Task: estimate the hybrid DFT (HSE06) result for H hopping between interstitial positions in diamond cubic Si (No. 227) (path: the lowest for long-range travel, charge -1).
Answer: barrier height for migration 0.45 eV

Task: estimate the ωB97X-D3(BJ) result for the homogeneous gas reaction MoOCl3 + NH3 → Mo(NH2)(OH)Cl3 (addition route).
Answer: q_Hirshfeld(Mo) in the product 0.76 e

Task: estimate the ωB97M-V/SMD//B3LYP-D4 result for the fourth intermediate in the aqueous oxidation of the Si-P bond of SiH2(OH)-PH2 (a cluster model of phosphorus-doped silicon) by peracetic acid (3 further explicit waters, etchant at 1 mol/L, multistep oxidation; at this point: adduct after the oxidant has split).
Answer: Wiberg index of the scissile Si–P bond to the leaving group 0.61, partial charge on the central Si from IAO population analysis 1.11 e and IAO atomic charge on the departing P atom 0.86 e

Q: What does DFT (LDA) give for perovskite SrTiO3 with 2 Y substituting for Ti and 1 O vacancy per 4 formula units (min-energy config. found, stress = 0, SG Pm, axes a_pc ≤ b_pc ≤ c_pc) (remark: the same calculation in PBEsol on the r2SCAN+rVV10 structure missed its lab check)?
A: The optical dielectric constant ε_opt (E ∥ a) is 4.49, the ε_∞ (E ∥ b) is 4.58 and the high-frequency relative permittivity parallel to the c axis is 4.20.

Task: estimate the r2SCAN-D4//ωB97X-D3(BJ) result for the gas-phase DEA reaction CHF2O + e⁻ → CHF2 + O⁻ (parent molecule: difluoromethoxy radical) (remark: not checked against measurements).
Answer: 0 K thermochemical limit for the reaction 2.82 eV

Task: estimate the RPBE//rev-vdW-DF2 result for O3(ads) → O2(ads) + O(ads) on the Ir(111) surface (remark: it probably has a faster way to split; no saddle, as the path falls straight to the products).
Answer: peak energy of the proposed reaction pathway with respect to the adsorbed reactant 0.04 eV and apparent activation energy along the proposed path, relative to the reactant in the gas phase -1.70 eV

Q: What does transition-state theory on rev-vdW-DF2//r2SCAN+rVV10 give for MoCl5 adsorbed on a full inhibitor layer of iodoethane (bound by EtI + H* → C2H5* + HI; 4.5 per nm²) on a-Al2O3 (7.2 OH/nm²) (surface cell area 1.11 nm²) (remark: not checked against measurements; one patch of a glass that a learned potential made; the slab has a lower form; with estimated vibrations)?
A: The Arrhenius activation energy of molecular desorption at 400 °C is 1.00 eV, the lg(k_des/s⁻¹), molecular desorption, T = 250 °C is 9.8 and the lg(k_des/s⁻¹), molecular desorption, T = 400 °C is 12.0.

Task: estimate the transition-state theory on HSE06-D3(BJ)//r2SCAN+rVV10 result for the reaction O-H* + MoOCl4 → O-MoOCl3* + HCl at a full inhibitor layer of acetic acid (bound by AcOH + OH* → C2H3O2* + H2O; 3.4 per nm²) on a-SiO2 (4.1 OH/nm²) (1.45 nm² surface unit cell, gas-phase pressure of 10 Pa) (remark: not checked against measurements; an unconfirmed saddle; one patch of a glass that a learned potential made; the slab has a lower form; with estimated vibrations).
Answer: common logarithm of the forward reaction rate coefficient (per second, from the adsorbed state) at 400 °C -7.2

Q: What does harmonic transition-state theory on r2SCAN+rVV10//rev-vdW-DF2 give for the elementary step cyclo[CCCH2CH2CCCH2CH]* + O* -> cyclo[CCCH2CHCCCHCH2]* + OH* on the Rh(211) surface (remark: the same calculation in rev-vdW-DF2 missed its lab check on barriers; the slab's lower magnetic state isn't used)?
A: The log10 of the site-normalized forward rate constant in s⁻¹ at unit coverages, 200 °C is -0.6, the log10 of the site-normalized forward rate constant in s⁻¹ at unit coverages, 300 °C is 1.8, the log10 of the site-normalized forward rate constant in s⁻¹ at unit coverages, 400 °C is 3.5 and the log10(k_rev/s⁻¹) at 300 °C, per site at unit coverages is -0.6.

Task: estimate the binary-encounter-Bethe (BEB) theory on Hartree-Fock orbitals with an ωB97M-V threshold result for gaseous nBuOH (name: 1-butanol) (remark: not checked against measurements).
Answer: total cross section for ionization by electron impact at 100 eV 12.2 Å², total cross section for ionization by electron impact at 200 eV 9.88 Å², total cross section for ionization by electron impact at 500 eV 5.87 Å² and total cross section for ionization by electron impact at 1000 eV 3.58 Å²

Task: estimate the ωB97X-D3(BJ) result for the product complex of the gas-phase protolysis Ni(acac)2 + HCl → Ni(acac)Cl + Hacac (triplet; Hacac: acetylacetone (enol), acac: acetylacetonate) (remark: a ground state's spin is unsure).
Answer: S − S(separated reactants) at 298 K and 1 bar -134.3 J/(mol K)

Q: What does transition-state theory on r2SCAN+rVV10 give for the reaction Hf(OtBu)4 → C16H35HfO4* + H* (by C-H scission; Hf(OtBu)4 = tetrakis(tert-butoxo)hafnium) at a full inhibitor layer of butanal (bound by butanal → C4H7O* + ½ H2; 4.0 per nm²), less one molecule per cell, on W (110), bare (1.48 nm² surface unit cell, gas-phase pressure of 10 Pa) (remark: not checked against measurements; with estimated vibrations)?
A: The activation energy of the reaction from the adsorbed state, from the local Arrhenius slope at 250 °C is 0.71 eV, the log10 of the first-order pre-exponential factor for reaction of the adsorbed species in s⁻¹ at 250 °C is 9.7, the common logarithm of the forward reaction rate coefficient (per second, from the adsorbed state) at 250 °C is 2.9, the log10 of the rate constant of the reverse reaction in s⁻¹ at 250 °C is 4.6 and the log10 of the reactive sticking coefficient at 250 °C is -8.0.

Q: What does optB88-vdW//rev-vdW-DF2 give for cyclo[CH(SiCl)CHCHCHCH] adsorbed on Si-terminated MnP-type RhSi(011) (axes b < a < c) (remark: the same calculation in rev-vdW-DF2 missed its lab check)?
A: The formation energy w.r.t. HCl(g) + SiH4(g) + CH4(g) + H2(g) is 2.98 eV.

Task: estimate the transition-state theory on ωB97M-V//r2SCAN+rVV10 result for the reaction NH2* + HexSH → C6H13S* + NH3 (HexSH = hexanethiol) on amorphous Si3N4 with 4.3 NH2 and 4.3 NH per nm² (1.16 nm² cell, gas at 10 Pa) (remark: r2SCAN+rVV10 missed its lab check on sticking probabilities; a higher saddle may lie on the way; its edge-sharing tetrahedra may be unusually reactive; one patch of a glass that a learned potential made; the slab has a lower form).
Answer: log10 of the net turnover frequency in s⁻¹ at 150 °C, neglecting competing reactions -5.2, log10 of the net turnover frequency in s⁻¹ at 250 °C, neglecting competing reactions -4.6, log10 of the net turnover frequency in s⁻¹ at 350 °C, neglecting competing reactions -4.2 and log10 of the net turnover frequency in s⁻¹ at 450 °C, neglecting competing reactions -3.9

Task: estimate the r2SCAN+rVV10 result for SiHMe3 adsorbed on hydroxylated hexagonal La2O3(0001), with 10.0 OH per nm² (non-dissociative adsorption, θ = 0.83 nm⁻²) (remark: one of several forms of this termination; the surface is metastable, as it has a lower form).
Answer: slab deformation energy 0.02 eV, molecular deformation energy on adsorption 0.02 eV, interaction term of the adsorption energy, with adsorbate and surface in their deformed geometries -0.58 eV and non-local van der Waals contribution to the adsorption energy -0.35 eV

Task: estimate the B3LYP-D4/C-PCM with no outer waters result for [Cu(C2H8N2)2(H2O)2]²⁺ in aqueous solution (octahedral, doublet, ligand bound by 4 amine N; ligand, in any protonation state: ethylenediamine).
Answer: O–H bond length of the H with the most positive partial charge 0.970 Å, zero-point vibrational energy 726.5 kJ mol⁻¹ and Cu coordination number 6

Q: What does B2GP-PLYP-D3(BJ)//ωB97X-D3(BJ) give for the gas-phase dipolar dissociation e⁻ + Ni(CO)(N2) → Ni(CO)⁻ + N2⁺ + e⁻ (remark: not checked against measurements)?
A: The 0 K thermochemical limit for the reaction is 16.17 eV.

Q: What does rev-vdW-DF2 give for Ru(tmm)(CO)2 adsorbed on Ru(10-15) (tmm: trimethylenemethane)?
A: The shortest bond between an Ru atom of the adsorbate and an Ru atom of the surface is 2.57 Å, the d(C_ads–Ru_surf), shortest is 2.08 Å, the d(O_ads–Ru_surf), shortest is 2.34 Å, the longest carbon-carbon bond length in the adsorbate is 1.46 Å, the longest ruthenium-carbon bond length in the adsorbate is 2.29 Å and the longest carbon-oxygen bond length in the adsorbate is 1.23 Å.

Task: estimate the harmonic transition-state theory on optB88-vdW//rev-vdW-DF2 result for the surface reaction IrCl3(ads) + SiCl3(ads) → IrCl2(ads) + SiCl4(ads) on Si-terminated IrSi(011) (lattice parameters b < a < c) (remark: the same calculation in rev-vdW-DF2 missed its lab check on barriers; the barrier may be far too high, as the path may not begin at the reactant's lowest pose; the path may not begin at the reactant's pose; further bonds break past the saddle).
Answer: log10(k_rev/s⁻¹) at 300 °C, per site at unit coverages 5.6

Q: What does HSE06 on r2SCAN geometries give for an O atom (bonded to 3 Ga; 2.71 Å from the defect) at interstitial H (charge -1; as H on metal; nearest metals Ga at 1.5 Å, Ga at 2.3 Å, Ga at 3.0 Å, Ga at 3.4 Å and Ga at 3.5 Å) in amorphous Ga2O3 (remark: such values missed their lab check; a learned potential made the glass; usually not the lowest form at this charge; includes a lasting rearrangement of the glass; the sign means little, as η is near 1)?
A: The NQCC C_Q for ¹⁷O is -4.77 MHz.

Task: estimate the DFT (PBEsol) result for the Ga–vacancy pair moving on the Mo sublattice in body-centered cubic Mo (path: the lowest for long-range travel) (remark: this method missed its lab check).
Answer: lowest eigenvalue of the saddle-point elastic dipole tensor relative to the orientation-averaged ground state (positive for lattice expansion) -4.9 eV, intermediate principal value of the saddle-point elastic dipole tensor relative to the orientation-averaged ground state (positive = expansive) 0.4 eV and maximum eigenvalue of the elastic dipole difference P_saddle − ⟨P_gs⟩, with ⟨ ⟩ the average over orientations (positive = expansive) 2.6 eV

Q: What does B2GP-PLYP-D3(BJ)//ωB97X-D3(BJ) give for the gas-phase dissociative ionization e⁻ + Ta(NH2)2 → Ta(NH2) + NH2⁺ + 2 e⁻ (remark: not checked against measurements; spin-contaminated)?
A: The 0 K thermochemical limit for the reaction is 15.54 eV.

Task: estimate the r2SCAN+rVV10 result for a free-standing (110) film of 10 cation layers cut from zinc blende (F-43m) AlN (indexed using lattice parameters 4.4, 4.4 and 4.4 Å, 2×2 simulation cell, 3 H2O per 54 Å² added to each of the two surfaces) (remark: not checked against measurements; sensitive to the arrangement of H).
Answer: absolute value of the vacuum-level discontinuity across the film 0.00 eV and ΔIP vs. bare film (bulk VBM reference, mean of both surfaces) 0.07 eV

Task: estimate the r2SCAN+rVV10 result for the etch step CCl4(g) → CCl3 (near the surface, with no covalent bond to it) + Cl (on 1 Hf), where the CCl3 is held as a cation (CCl4 breaking its C-Cl bond) on bare amorphous HfO2 surface (1.19 nm² supercell) (remark: not checked against measurements; one patch of a glass that a learned potential made).
Answer: initial-state adsorption energy E_ads (negative values indicate binding) -0.90 eV and reaction energy ΔE_r from the isolated reactants to the product -0.49 eV

Task: estimate the DD-PBE0 result for vacant O site in amorphous In–Ga–Zn oxide (In:Ga:Zn = 1:1:2) (sample-averaged) (remark: a learned potential made the glass; not checked against measurements).
Answer: activation energy for long-range migration out of the deepest trap site, charge +2 1.36 eV

Task: estimate the r2SCAN+rVV10 result for layered hexagonal GaN doped with 8.33 cat% B, held flat (Ga44B4N48 SQS supercell, one configuration, coherent with wurtzite (0001) at +2% biaxial strain) (remark: not checked against measurements).
Answer: a-axis lattice constant 3.188 Å and cell length c 4.993 Å

Q: What does DFT (r2SCAN) give for an O vacancy in amorphous Ga-Zn oxide (Ga:Zn = 5:1) (174-atom sample no. 4, Fermi level at the conduction band minimum, against ½O2) (remark: a learned potential made the glass; not checked against measurements)?
A: The formation energy at the most stable site in charge state +2 is 3.61 eV and the formation energy at the most stable site in charge state 0 is 2.74 eV.

Task: estimate the DFT (r2SCAN) result for an O atom (bonded to 1 Ga and 2 Zn; to 1 In, 1 Ga and 1 Zn without the defect; 3.83 Å from the defect) at an O vacancy holding one H (charge -1; as H on metal; the missing O was bonded to 1 In and 2 Ga; nearest metals Ga at 1.5 Å, Zn at 1.6 Å, Zn at 2.3 Å, Ga at 2.5 Å and Ga at 3.0 Å) in non-crystalline InGaZnO4 (remark: such values missed their lab check; a learned potential made the glass; metals trap two of the electrons, and in HSE06 such forms are almost never as stable as charge +1).
Answer: NQCC C_Q for ¹⁷O 4.51 MHz and η (EFG) 0.75

Task: estimate the DFT (r2SCAN) result for an O atom (bonded to 4 In at 2.15 to 2.19 Å) in amorphous In-Ga-Zn-O (In:Ga:Zn = 10:1:1) (pristine, quenched model 2) (remark: such values missed their lab check; a learned potential made the glass).
Answer: NQCC C_Q for ¹⁷O -1.64 MHz and η (EFG) 0.67

Task: estimate the LAK result for an O vacancy in a stack of monoclinic HfO2(010) between TiN(001) electrodes with 7.5 more O per nm² (4.1 Å from the electrode's outer plane at interface 1, in the monoclinic HfO2, at a site bonded to 3 Hf, 9.4×10¹³ per cm²) (remark: one site in one model; the defect moves or rebonds away from this site; includes another atom's leaving its site; only metastable here; includes a wider rearrangement of the stack; not checked against measurements).
Answer: defect formation energy for electrons exchanged with the electrode Fermi level, with respect to O2 molecules 1.87 eV, ΔE for O scavenging from this site into an inner N site of the electrode, displaced N towards or into the interface (negative if favourable) 1.30 eV, oxygen scavenging energy of this site, with the O filling an existing N vacancy of the electrode (negative = favorable) -3.31 eV and ΔE for O transfer from this site to the nearest interface (negative = exothermic) -0.38 eV

Task: estimate the RPBE on rescaled r2SCAN geometries result for a self-supporting film (orientation (001), thickness 0.61 nm) of TiAl (No. 123) (slab of 3 atomic layers with two Al-terminated surfaces, Miller indices based on the 4-atom cell).
Answer: DOS at E_F 0.500 states/(eV atom)

Task: estimate the PBEsol on r2SCAN+rVV10 geometries result for perovskite LaLuO3 (stress-free, space group Pnma, pseudocubic axes a ≤ b ≤ c) (remark: this method missed its lab check).
Answer: optical dielectric constant ε_opt (E ∥ a) 4.52, ε_∞ (E ∥ b) 4.71 and high-frequency relative permittivity parallel to the c axis 4.71